Calculations on the 193Ir Mössbauer spectrum of CaIr4P3 [P4/mmm] with r2SCAN yield a quadrupole splitting (Ir) of 0.80 mm/s, a field gradient Vzz (Ir) of 4.67 ×10²¹ V/m² and a field gradient's asymmetry (Ir) of 0.84.